When CaMgSnF$_6$ (space group P312) is calculated with r2SCAN meta-GGA, the bulk modulus B$_0$ is 64 GPa.
When lanthanum fluoride selenide (LaSeF) (space group P6$_3$/mmc) is calculated with r2SCAN meta-GGA, the main component V$_{zz}$ of the EFG tensor at F is -5.06 ×10²¹ V/m² and the EFG asymmetry parameter η at the F site is 0.00.
When Cs3UCl7 (space group Cm, #8) is calculated with r2SCAN+U, the J$_s$ is 0.055 T.
We ran r2SCAN+rVV10 on Rb2CeAg2S4 (space group C2/m, #12) and found that its 4p orbital population per Rb atom (occupied states) is 6.0, its band center ε_4p − E$_{VBM}$ of occupied Rb states is -10.84 eV, its 4d orbital population per Ag atom (occupied states) is 9.8, its band center ε_4d − E$_{VBM}$ of occupied Ag states is -3.68 eV, its 5d orbital population per Ce atom (occupied states) is 2.2 and its 4f orbital population per Ce atom (occupied states) is 1.0.
We ran r2SCAN meta-GGA on Sr2CrReO6 (space group Fm-3m) and found that its avg. spin mag. moment per Cr integration sphere is 2.20 μB.
When Ba$_2$Pt$_4$CuGa$_3$ (space group P-4m2) is calculated with r2SCAN meta-GGA, the unscreened plasma energy of the conduction electrons is 4.34 eV, the lowest bare plasma energy over all polarisations is 2.80 eV, the lowest plasmon energy is 11.85 eV, the −ε′/ε″ (633 nm) is 0.28, the solar-weighted absorptance of an optically thick sample is 39 % and the visible light transmittance of a 10 nm film is 34 %.
We ran r2SCAN meta-GGA on VIrGe (space group P-6m2) and found that its heat of formation is -0.44 eV atom⁻¹.
We ran r2SCAN+rVV10 on CsCd$_4$P$_3$ (space group P4/mmm) and found that its band gap pressure coefficient is -3.7 meV/GPa, its calculated band gap volume deformation potential is 0.13 eV, its calculated change in the smallest direct energy gap per unit volumetric strain is 0.13 eV and its hydrostatic bulk modulus is 34.7 GPa.